Within HSE06 on r2SCAN geometries, an O atom (bonded to 1 Ga and 2 Zn; 2.74 Å from the defect) at an O vacancy holding one H (charge +1; as H on metal; the missing O was bonded to 1 Ga and 3 Zn; nearest metals Ga at 1.8 Å, Zn at 2.1 Å, Zn at 2.3 Å, Zn at 2.8 Å and Zn at 2.9 Å) in InGaZnO4 quenched into the amorphous state at 270 K ps⁻¹ (remark: such values missed their lab check; a learned potential made the glass) is found to have a C_Q(¹⁷O) of 4.75 MHz.